Computed values

## Y13Gd3O24 [#5], T = 300 K
r2SCAN meta-GGA results
κ_lat: 10 W/(m·K)
lattice contribution to thermal conductivity in the isotopically pure limit: 10 W/(m·K)
lattice thermal conductivity κ_L for 100 nm grains: 4.8 W/(m·K)
lattice thermal diffusivity: 4.6 mm²/s
isochoric heat capacity Cv: 2.24 MJ/(m³ K)
heat-capacity-weighted anharmonic linewidth (% of frequency): 1.4

## AgLa3SiS7 [#173], T = 600 K
r2SCAN meta-GGA results
κ_lat: 1.2 W/(m·K)
lattice contribution to thermal conductivity in the isotopically pure limit: 1.2 W/(m·K)
lattice thermal conductivity κ_L for 100 nm grains: 1.0 W/(m·K)
lattice thermal diffusivity: 0.69 mm²/s
isochoric heat capacity Cv: 1.74 MJ/(m³ K)
heat-capacity-weighted anharmonic linewidth (% of frequency): 3.9

## tetragonal NbLaO4, T = 600 K
r2SCAN meta-GGA results
phononic part of the thermal conductivity for heat flow along the crystallographic a axis: 2.0 W/(m·K)
κ_L along b: 2.0 W/(m·K)
c-axis lattice thermal conductivity: 1.7 W/(m·K)

## HfMgN2 [#166], T = 600 K
r2SCAN meta-GGA results
κ_lat: 8.1 W/(m·K)
lattice contribution to thermal conductivity in the isotopically pure limit: 8.1 W/(m·K)
lattice thermal conductivity κ_L for 100 nm grains: 5.9 W/(m·K)
lattice thermal diffusivity: 2.4 mm²/s
isochoric heat capacity Cv: 3.43 MJ/(m³ K)
heat-capacity-weighted anharmonic linewidth (% of frequency): 4.4

## Fe3Sr2O3Se2 [#55], T = 600 K
r2SCAN meta-GGA results
κ_lat: 1.3 W/(m·K)
lattice contribution to thermal conductivity in the isotopically pure limit: 1.3 W/(m·K)
lattice thermal conductivity κ_L for 100 nm grains: 1.2 W/(m·K)
lattice thermal diffusivity: 0.51 mm²/s
isochoric heat capacity Cv: 2.55 MJ/(m³ K)
heat-capacity-weighted anharmonic linewidth (% of frequency): 7.6

## InAuZr [#216], T = 600 K
r2SCAN meta-GGA results
κ_lat: 6.0 W/(m·K)
lattice contribution to thermal conductivity in the isotopically pure limit: 6.1 W/(m·K)
lattice thermal conductivity κ_L for 100 nm grains: 3.8 W/(m·K)
lattice thermal diffusivity: 3.3 mm²/s
isochoric heat capacity Cv: 1.82 MJ/(m³ K)
heat-capacity-weighted anharmonic linewidth (% of frequency): 1.2

## CrAuSe4 [#10], T = 600 K
r2SCAN meta-GGA results
phononic part of the thermal conductivity for heat flow along the crystallographic a axis: 2.5 W/(m·K)
κ_L along b: 11 W/(m·K)
c-axis lattice thermal conductivity: 3.3 W/(m·K)

## ZnCu2SiTe2S2 [#5], T = 300 K
r2SCAN meta-GGA results
phononic part of the thermal conductivity for heat flow along the crystallographic a axis: 6.0 W/(m·K)
κ_L along b: 5.8 W/(m·K)
c-axis lattice thermal conductivity: 6.0 W/(m·K)

## Ta2NiMg2O8 [#15], T = 600 K
r²SCAN+U results
phononic part of the thermal conductivity for heat flow along the crystallographic a axis: 2.7 W/(m·K)
κ_L along b: 2.9 W/(m·K)
c-axis lattice thermal conductivity: 3.5 W/(m·K)

## HgNa4As2 [#166], T = 300 K
r²SCAN+rVV10 results
phononic part of the thermal conductivity for heat flow along the crystallographic a axis: 2.0 W/(m·K)
κ_L along b: 2.0 W/(m·K)
c-axis lattice thermal conductivity: 1.7 W/(m·K)

## TiGeMoO6 [#163], T = 300 K
r²SCAN+U results
phononic part of the thermal conductivity for heat flow along the crystallographic a axis: 8.8 W/(m·K)
κ_L along b: 8.8 W/(m·K)
c-axis lattice thermal conductivity: 9.8 W/(m·K)

## Cr4CoMgO8 [#216], T = 600 K
r²SCAN+U results
κ_lat: 20 W/(m·K)
lattice contribution to thermal conductivity in the isotopically pure limit: 21 W/(m·K)
lattice thermal conductivity κ_L for 100 nm grains: 10 W/(m·K)
lattice thermal diffusivity: 5.6 mm²/s
isochoric heat capacity Cv: 3.64 MJ/(m³ K)
heat-capacity-weighted anharmonic linewidth (% of frequency): 1.1

## sulfospurrite (Ca5Si2O12S), T = 300 K
r2SCAN meta-GGA results
phononic part of the thermal conductivity for heat flow along the crystallographic a axis: 1.3 W/(m·K)
κ_L along b: 1.2 W/(m·K)
c-axis lattice thermal conductivity: 1.2 W/(m·K)

## MnGa2Te3S [P1], at 300 K
r²SCAN+rVV10 results
phononic part of the thermal conductivity for heat flow along the crystallographic a axis: 4.6 W/(m·K)
κ_L along b: 4.5 W/(m·K)
c-axis lattice thermal conductivity: 5.7 W/(m·K)

## AuLi3S2 [#72], T = 300 K
r2SCAN meta-GGA results
phononic part of the thermal conductivity for heat flow along the crystallographic a axis: 3.1 W/(m·K)
κ_L along b: 2.8 W/(m·K)
c-axis lattice thermal conductivity: 3.6 W/(m·K)

## alpha-ThCl4, T = 600 K
r²SCAN+rVV10 results
κ_lat: 1.0 W/(m·K)
lattice contribution to thermal conductivity in the isotopically pure limit: 1.0 W/(m·K)
lattice thermal conductivity κ_L for 100 nm grains: 0.81 W/(m·K)
lattice thermal diffusivity: 0.66 mm²/s
isochoric heat capacity Cv: 1.55 MJ/(m³ K)
heat-capacity-weighted anharmonic linewidth (% of frequency): 6.1

## MgCuAs2O7 [#14], T = 300 K
r2SCAN meta-GGA results
phononic part of the thermal conductivity for heat flow along the crystallographic a axis: 2.5 W/(m·K)
κ_L along b: 2.6 W/(m·K)
c-axis lattice thermal conductivity: 2.5 W/(m·K)

## Bi2CaO4 [#12], T = 300 K
r2SCAN meta-GGA results
phononic part of the thermal conductivity for heat flow along the crystallographic a axis: 2.5 W/(m·K)
κ_L along b: 5.9 W/(m·K)
c-axis lattice thermal conductivity: 2.8 W/(m·K)

## SnScAgS4 [#74], T = 600 K
r2SCAN meta-GGA results
phononic part of the thermal conductivity for heat flow along the crystallographic a axis: 1.2 W/(m·K)
κ_L along b: 1.1 W/(m·K)
c-axis lattice thermal conductivity: 1.1 W/(m·K)

## MgInGaS4 [I-4], at 600 K
r2SCAN meta-GGA results
κ_lat: 3.7 W/(m·K)
lattice contribution to thermal conductivity in the isotopically pure limit: 3.7 W/(m·K)
lattice thermal conductivity κ_L for 100 nm grains: 2.4 W/(m·K)
lattice thermal diffusivity: 2.2 mm²/s
isochoric heat capacity Cv: 1.70 MJ/(m³ K)
heat-capacity-weighted anharmonic linewidth (% of frequency): 2.2

## SmB3O6 [#15], T = 600 K
r2SCAN meta-GGA results
κ_lat: 3.2 W/(m·K)
lattice contribution to thermal conductivity in the isotopically pure limit: 3.3 W/(m·K)
lattice thermal conductivity κ_L for 100 nm grains: 3.0 W/(m·K)
lattice thermal diffusivity: 0.94 mm²/s
isochoric heat capacity Cv: 3.39 MJ/(m³ K)
heat-capacity-weighted anharmonic linewidth (% of frequency): 3.9

## RbBS3 [#14], T = 600 K
r2SCAN meta-GGA results
κ_lat: 0.58 W/(m·K)
lattice contribution to thermal conductivity in the isotopically pure limit: 0.59 W/(m·K)
lattice thermal conductivity κ_L for 100 nm grains: 0.55 W/(m·K)
lattice thermal diffusivity: 0.35 mm²/s
isochoric heat capacity Cv: 1.63 MJ/(m³ K)
heat-capacity-weighted anharmonic linewidth (% of frequency): 7.7

## Fe6Ge5 [#12], T = 300 K
r2SCAN meta-GGA results
remark: metallic, and in good metals electrons carry most of the heat; the lattice part leaves out scattering by electrons, so may be too high
κ_lat: 2.7 W/(m·K)
lattice contribution to thermal conductivity in the isotopically pure limit: 2.7 W/(m·K)
lattice thermal conductivity κ_L for 100 nm grains: 2.3 W/(m·K)
lattice thermal diffusivity: 0.91 mm²/s
isochoric heat capacity Cv: 2.93 MJ/(m³ K)
heat-capacity-weighted anharmonic linewidth (% of frequency): 2.2

## clinopyroxene CoGeO3, T = 600 K
r²SCAN+U results
κ_lat: 4.5 W/(m·K)
lattice contribution to thermal conductivity in the isotopically pure limit: 4.5 W/(m·K)
lattice thermal conductivity κ_L for 100 nm grains: 3.4 W/(m·K)
lattice thermal diffusivity: 1.3 mm²/s
isochoric heat capacity Cv: 3.42 MJ/(m³ K)
heat-capacity-weighted anharmonic linewidth (% of frequency): 3.5

## WCrF6 [#148], T = 300 K
r²SCAN+U results
phononic part of the thermal conductivity for heat flow along the crystallographic a axis: 8.2 W/(m·K)
κ_L along b: 8.2 W/(m·K)
c-axis lattice thermal conductivity: 11 W/(m·K)

## SrHgO2 [R-3m], at 600 K
r2SCAN meta-GGA results
phononic part of the thermal conductivity for heat flow along the crystallographic a axis: 4.6 W/(m·K)
κ_L along b: 4.6 W/(m·K)
c-axis lattice thermal conductivity: 7.9 W/(m·K)

## Pt2Ba5O9 [#150], T = 600 K
r2SCAN meta-GGA results
phononic part of the thermal conductivity for heat flow along the crystallographic a axis: 0.96 W/(m·K)
κ_L along b: 0.96 W/(m·K)
c-axis lattice thermal conductivity: 1.4 W/(m·K)

## InSiP3 [#62], T = 300 K
r2SCAN meta-GGA results
phononic part of the thermal conductivity for heat flow along the crystallographic a axis: 4.1 W/(m·K)
κ_L along b: 4.9 W/(m·K)
c-axis lattice thermal conductivity: 2.6 W/(m·K)

## LaAuOS [Cmme], at 300 K
r2SCAN meta-GGA results
κ_lat: 4.0 W/(m·K)
lattice contribution to thermal conductivity in the isotopically pure limit: 4.1 W/(m·K)
lattice thermal conductivity κ_L for 100 nm grains: 3.0 W/(m·K)
lattice thermal diffusivity: 2.1 mm²/s
isochoric heat capacity Cv: 1.92 MJ/(m³ K)
heat-capacity-weighted anharmonic linewidth (% of frequency): 2.7

## AgZnScF6 [P-31c], at 300 K
r2SCAN meta-GGA results
phononic part of the thermal conductivity for heat flow along the crystallographic a axis: 1.7 W/(m·K)
κ_L along b: 1.7 W/(m·K)
c-axis lattice thermal conductivity: 0.96 W/(m·K)

## Zn2SiO4-V [Imma], at 600 K
r2SCAN meta-GGA results
κ_lat: 2.9 W/(m·K)
lattice contribution to thermal conductivity in the isotopically pure limit: 2.9 W/(m·K)
lattice thermal conductivity κ_L for 100 nm grains: 2.5 W/(m·K)
lattice thermal diffusivity: 0.76 mm²/s
isochoric heat capacity Cv: 3.79 MJ/(m³ K)
heat-capacity-weighted anharmonic linewidth (% of frequency): 6.2

## Al2YbS4 [#66], T = 300 K
r2SCAN meta-GGA results
phononic part of the thermal conductivity for heat flow along the crystallographic a axis: 5.6 W/(m·K)
κ_L along b: 1.6 W/(m·K)
c-axis lattice thermal conductivity: 1.6 W/(m·K)